DFT (LDA) predicts that triclinic LiCuAl2SeTe3 [P1] has a CBM effective mass of 0.15 mₑ.
DFT (r2SCAN) gives cubic Ti2PdAg [Fm-3m] (on the lattice of Sc2PdAg) a net magnetization of 0.71 μB per atom.
r2SCAN+SOC gives TaW2B6 [R-3m] a cell volume per atom of 8.9 Å3/atom.
HSEsol predicts that tetragonal TaRu5Si4 [P4/mmm] (at 8 GPa) has a D(E) averaged from about 0.2 eV below to about 0.2 eV above EF of 0.272 states/eV per atom.
DFT (r2SCAN) predicts that hexagonal PtCdAg2 [P-6m2] has a formation energy of -0.03 eV per atom.
PET-MAD-S 1.6 (machine-learned potential) gives tetragonal Ag2CuPSe4 [I-4] an elastic stiffness c44 of 15.91 GPa, a Poisson's ratio νH in the Hill approximation of 0.391, a speed of sound (longitudinal, polycrystalline) of 3.617 km/s, a transverse wave speed cT in a polycrystalline solid of 1.534 km/s and a Debye characteristic temperature from elastic data of 180.5 K.
HSE12s gives tetragonal Mn2CdGe [I4mm] (remark: doubtful: the cells may be in different spin or electronic states, so their differences needn't come from the stated change) a cell volume per atom of 14.8 Å3/atom.
vdW-DF-C09 gives monoclinic In4SnO8 [C2/m] a CBM effective mass of 0.20 mₑ.